Simulation summary

a collision-limit estimate on ωB97M-V//PBE0-D3(BJ) run on gas-phase reaction InMe(OMe)2 → InMe(OMe) + OMe (remark: not checked against measurements) finished: upper bound on log10(k∞/s⁻¹) at 200 °C = -14.2, upper bound on log10(k∞/s⁻¹) at 300 °C = -8.5, upper bound on log10(k∞/s⁻¹) at 400 °C = -4.4
a collision-limit estimate on r²SCAN-D4//PBE0-D3(BJ) run on gas-phase reaction Al(MeCp)3 → Al(MeCp)2 + MeCp (remark: not checked against measurements) finished: upper bound on log10(k∞/s⁻¹) at 200 °C = -6.5, upper bound on log10(k∞/s⁻¹) at 300 °C = -1.7, upper bound on log10(k∞/s⁻¹) at 400 °C = 1.7
a collision-limit estimate on PBE0-D3(BJ) run on gas-phase reaction GeCl2(OiPr)2 → GeCl(OiPr)2 + Cl (remark: not checked against measurements) finished: upper bound on log10(k∞/s⁻¹) at 200 °C = -24.9, upper bound on log10(k∞/s⁻¹) at 300 °C = -17.5, upper bound on log10(k∞/s⁻¹) at 400 °C = -12.3
a collision-limit estimate on CCSD(T)//PBE0-D3(BJ) run on the gas-phase reaction SiCl2(py) → SiCl2 + pyridine, py: pyridine (remark: not checked against measurements) finished: upper bound on log10(k∞/s⁻¹) at 200 °C = 7.5, upper bound on log10(k∞/s⁻¹) at 300 °C = 9.4, upper bound on log10(k∞/s⁻¹) at 400 °C = 10.7
a collision-limit estimate on PBE0-D3(BJ) run on gas-phase reaction BHCl2 → BCl2 + H (remark: not checked against measurements) finished: upper bound on log10(k∞/s⁻¹) at 200 °C = -29.6, upper bound on log10(k∞/s⁻¹) at 300 °C = -21.5, upper bound on log10(k∞/s⁻¹) at 400 °C = -15.8
a collision-limit estimate on ωB97M(2)//PBE0-D3(BJ) run on gas-phase reaction Co(dmamp)2 → Co(dmamp) + dmamp, dmamp: 1-dimethylamino-2-methyl-2-propoxo (remark: not checked against measurements; far from the other functionals) finished: upper bound on log10(k∞/s⁻¹) at 200 °C = -34.2, upper bound on log10(k∞/s⁻¹) at 300 °C = -24.2, upper bound on log10(k∞/s⁻¹) at 400 °C = -17.3
a collision-limit estimate on r²SCAN-D4//PBE0-D3(BJ) run on the gas-phase reaction Cu(hfac)2(PMe3) → Cu(hfac)2 + PMe3, hfac: hexafluoroacetylacetonato (remark: not checked against measurements) finished: upper bound on log10(k∞/s⁻¹) at 200 °C = 7.4, upper bound on log10(k∞/s⁻¹) at 300 °C = 9.2, upper bound on log10(k∞/s⁻¹) at 400 °C = 10.5
a collision-limit estimate on CCSD(T)//PBE0-D3(BJ) run on the gas-phase reaction W(CO)5(PEt3) → W(CO)5 + PEt3 (remark: not checked against measurements) finished: upper bound on log10(k∞/s⁻¹) at 200 °C = -5.9, upper bound on log10(k∞/s⁻¹) at 300 °C = -1.4, upper bound on log10(k∞/s⁻¹) at 400 °C = 1.7
a collision-limit estimate on PBE0-D3(BJ) run on gas-phase reaction SnF3(OH) → SnF2(OH) + F (remark: not checked against measurements) finished: upper bound on log10(k∞/s⁻¹) at 200 °C = -30.8, upper bound on log10(k∞/s⁻¹) at 300 °C = -22.4, upper bound on log10(k∞/s⁻¹) at 400 °C = -16.4
a collision-limit estimate on ωB97M-V//PBE0-D3(BJ) run on the gas-phase reaction Te(SiMe3)Cl → TeCl + SiMe3 (remark: not checked against measurements; spin-orbit coupling is treated only roughly) finished: upper bound on log10(k∞/s⁻¹) at 200 °C = -12.7, upper bound on log10(k∞/s⁻¹) at 300 °C = -7.3, upper bound on log10(k∞/s⁻¹) at 400 °C = -3.6
a collision-limit estimate on ωB97M(2)//PBE0-D3(BJ) run on the gas-phase reaction AsH2(OiPr) → AsH2 + OiPr (remark: not checked against measurements) finished: upper bound on log10(k∞/s⁻¹) at 200 °C = -13.3, upper bound on log10(k∞/s⁻¹) at 300 °C = -7.7, upper bound on log10(k∞/s⁻¹) at 400 °C = -3.8
a collision-limit estimate on CCSD(T)//PBE0-D3(BJ) run on gas-phase reaction HfCl(OH)3 → Hf(OH)3 + Cl (remark: not checked against measurements) finished: upper bound on log10(k∞/s⁻¹) at 200 °C = -40.2, upper bound on log10(k∞/s⁻¹) at 300 °C = -30.4, upper bound on log10(k∞/s⁻¹) at 400 °C = -23.5